Calculated properties

When a sheet of monoclinic HfSbSe4 (C2/m) (1L) is calculated with rVV10, the formation enthalpy is -0.58 eV atom⁻¹. We ran GAM on hexagonal Zr3PtCu2Al3 (P-62m) (remark: doubtful: it includes the strain energy of another functional's geometry) and found that its formation enthalpy is -0.47 eV atom⁻¹. When tetragonal La2NiPtPd4B (I4mm) is calculated with MACE-MPA-0 (machine-learned potential), the formation enthalpy is -0.71 eV atom⁻¹. When Ba2NiPtGe6 (Amm2) is calculated with OFR2 (remark: doubtful: it includes the strain energy of another functional's geometry), the formation enthalpy is -0.58 eV atom⁻¹. When cubic OsGe (P213) is calculated with TPSS, the formation enthalpy is 0.05 eV atom⁻¹. When hexagonal Ti12Al3CdP2 (P-6) is calculated with PBEsol, the formation enthalpy is -0.52 eV atom⁻¹. We ran PBEsol on orthorhombic BaSr3Au2O (Immm) and found that its formation enthalpy is -1.12 eV atom⁻¹. We ran LDA on Ga4NP2As (P3m1) (remark: doubtful: it includes the strain energy of another functional's geometry) and found that its formation enthalpy is -0.28 eV atom⁻¹. When tetragonal InSn3Se4 (P4/mmm) is calculated with LDA (remark: doubtful: it includes the strain energy of another functional's geometry), the formation enthalpy is -0.38 eV atom⁻¹. We ran PET-OMat-S (machine-learned potential) on a sheet of monoclinic NbWTe4 (Cm) (1L) (remark: doubtful: it includes the strain energy of another functional's geometry) and found that its formation enthalpy is -0.27 eV atom⁻¹. We ran MACE-MPA-0 (machine-learned potential) on rhombohedral ZrTi2VN4 (R-3m) and found that its formation enthalpy is -1.55 eV atom⁻¹. We ran PET-OMAD-S+D3(BJ) (machine-learned potential) on monoclinic InGa3TeSe2S (Pm) and found that its formation enthalpy is -0.44 eV atom⁻¹. We ran r2SCAN on monoclinic Cs4Ac3YTe8 (C2/m) and found that its formation enthalpy is -1.75 eV atom⁻¹. When BiInSb2Te6 (Pm) is calculated with rev-vdW-DF2, the formation enthalpy is -0.18 eV atom⁻¹. When monoclinic TiMo2Si2Ge4 (C2) is calculated with PET-OMat-S (machine-learned potential), the formation enthalpy is -0.29 eV atom⁻¹. We ran vdW-DF3-opt2 on SrPbSe2 (P4/mmm) (remark: doubtful: it includes the strain energy of another functional's geometry) and found that its formation enthalpy is -1.37 eV atom⁻¹. We ran LDA on orthorhombic CdHgSSe (Pmn21) (remark: doubtful: it includes the strain energy of another functional's geometry) and found that its formation enthalpy is -0.38 eV atom⁻¹. We ran r2SCAN on rhombohedral Ta2VN3 (R32) and found that its formation enthalpy is -1.32 eV atom⁻¹. We ran PET-OMat-S (machine-learned potential) on Cs2UI5Br (I4mm) and found that its formation enthalpy is -1.43 eV atom⁻¹. When orthorhombic La3Pt3P2 (Cmcm) is calculated with LDA (remark: doubtful: it includes the strain energy of another functional's geometry), the formation enthalpy is -1.23 eV atom⁻¹. When tetragonal CaHf4Zn5 (P4/mmm) is calculated with r2SCAN-L (remark: doubtful: it includes the strain energy of another functional's geometry), the formation enthalpy is -0.19 eV atom⁻¹. We ran r2SCAN+rVV10 on PdCu8 (I4/mmm) (remark: doubtful: it includes the strain energy of another functional's geometry) and found that its formation enthalpy is -0.04 eV atom⁻¹. When a sheet of WReSSe3 (Pmn21) (1 layer) is calculated with r2SCAN+rVV10+SOC, the formation enthalpy is -0.35 eV atom⁻¹. We ran SevenNet-0 (machine-learned potential) on monoclinic Zn8S6TeSe (Pm) and found that its formation enthalpy is -0.73 eV atom⁻¹. When cubic Fr2NaAlCl6 (Fm-3m) is calculated with PBEsol, the formation enthalpy is -1.86 eV atom⁻¹. We ran MACE-MPA-0 (machine-learned potential) on tetragonal CoPd4Al5 (P4/mmm) and found that its formation enthalpy is -0.81 eV atom⁻¹. We ran HSE06 on CdHfO3 (R-3) and found that its formation enthalpy is -2.67 eV atom⁻¹. We ran MS-B86bl on Sn2OFBr (Cmme) (remark: doubtful: it includes the strain energy of another functional's geometry) and found that its formation enthalpy is -1.27 eV atom⁻¹. When cubic ScNi2Ga (Fm-3m) is calculated with r2SCAN+rVV10, the formation enthalpy is -0.58 eV atom⁻¹. When orthorhombic Cs2CdPb (Cmcm) is calculated with r2SCAN, the formation enthalpy is -0.29 eV atom⁻¹. We ran r2SCAN on tetragonal Sr2MgIr4Sn3 (P-4m2) and found that its formation enthalpy is -0.53 eV atom⁻¹. When orthorhombic Zr2RuRh (Amm2) is calculated with r2SCAN+rVV10, the formation enthalpy is -0.74 eV atom⁻¹.